Simulation summary

| Formula | Symmetry | Case | Functional | Remark | Result | expt. |
|---|---|---|---|---|---|---|
| +0.6%-strained GaP with Zn impurities at a density of 1×10¹⁴ cm⁻³ | - | - | effective-mass theory with HSE06 parameters and dopant level | the next with an even envelope | energy separation to the next level 34.8 meV | - |
| CaAs2O6 | P-31m | - | DFT-HSE06 | - | theoretical bandgap 5.8 eV | - |
| Nb2In5 | P4/mbm | no spin | r2SCAN+rVV10 | - | volume 21 Å³ per atom | - |
| Rh7Zn4P6(211) surface | Im-3m | - | RPBE | - | adsorption energy of atomic carbon at the GGA-RPBE level 2.81 eV; CH3 adsorption energy (RPBE) 0.54 eV; RPBE adsorption energy difference ΔE_C − ΔE_CH3 2.27 eV | - |
| KSi2(NH)(NH2)N2 | P2_1 | - | r2SCAN+rVV10 | - | density 2.43 g/cc; energy above the lowest-energy combination of other phases 26 meV per atom; energy of cohesion 4.52 eV atom⁻¹ | - |
| Ac2Sn2O7 | Fd-3m | - | an optimally tuned hybrid (PBE-based) | - | tuned percentage of short-range HF exchange 24.3 %; ⟨r²⟩ − ⟨r⟩² of the Wannier function used for tuning 1.20 Å² | - |
| YZrSi2 | Pmn2_1 | - | DFT-r2SCAN | - | formation energy per atom -0.9 eV atom⁻¹ | - |
| Ti2InN MAX phase(0001) surface | - | - | PET-MAD | - | H2 dissociation final-state energy E_FS (adjacent fragments, ML potential energies and geometries) -3.00 eV | - |
| TlCuBeSe2 | I-4m2 | - | DFT-HSE06 | - | theoretical direct gap E_g^dir 2.01 eV | - |
| Cs2Ba2Mg3(CO3)6 | R-3 | - | HSE06+D3 | - | theoretical bandgap 5.5 eV | - |
| Lu3Cu4Sn4(20-1) surface | C2/m | - | DFT-r2SCAN | - | r2SCAN energy change on adsorption of NH3 without dissociation -1.29 eV | - |
| Cu2Sb-type dimanganese antimonide | - | - | DFT-r2SCAN | the magnetic order is undecided | magnetization M 0.3 Bohr magnetons per atom | saturation moment per atom = 0.627 μB (tetragonal) |
| PbMnSbO6 | P312 | - | r2SCAN+U | - | volume 13 Å³ per atom | - |
| Rb2LiAlCl6 | Fm-3m | - | r2SCAN+rVV10 | - | self-trapping energy of the hole polaron 0.70 eV; self-trapped hole level depth 2.33 eV | - |
| Ba2ErCu3 | P3m1 | - | DFT-PBEsol | - | volume 30 Å³ per atom | - |
| WS2: monolayer WS2 with 1 O and 2 H added, and 2 W removed, structure 80d00f | - | - | PBEsol | - | energy relative to the starting structure -1.68 eV | - |
| CeNH | R-3m | - | r2SCAN+rVV10 | - | density 6.27 g/cc; energy above the lowest-energy combination of other phases 15 meV per atom; energy of cohesion 5.04 eV atom⁻¹ | - |
| Cu2O doped to 10^18.5 cm⁻³ with lithium and grown at 690 °C with the anion chemical potential a fraction 1 of the way from the anion-poor to the anion-rich limit | - | - | r2SCAN | - | log10 of the compensating charge concentration in cm⁻³ 14.62 | - |
| Eu2(CN2)F2 | P-3m1 | - | DFT-r2SCAN | the magnetic order is undecided | magnetization M 2.0 Bohr magnetons per atom | - |
| Zr3AuO | P4/nmm | - | a learned potential, which relaxed it where DFT didn't | - | equilibrium volume predicted by a machine-learned interatomic potential 17.07 Å³ per atom; MLIP formation energy of the MLIP-relaxed structure -1.367 eV atom⁻¹; energy above the hull after geometry optimization with a machine-learning force field alone 96 meV per atom | - |
| Si: silicon with 1 Sb added and 3 Si removed, in charge state +1, structure 0cf673 | - | - | PBEsol | - | energy relative to the starting structure -0.65 eV | - |
| Ta2NbCl7 | I4/m | - | r2SCAN+rVV10 | - | volume 22 Å³ per atom | - |
| DyCoAl4Si2 | P4/mmm | - | DFT-r2SCAN | 4f moments left out | magnetization M 0.0 Bohr magnetons per atom | - |
| Hg4SiO4 | I41/a | - | r2SCAN+rVV10 | - | magnetization M 0.0 Bohr magnetons per atom | - |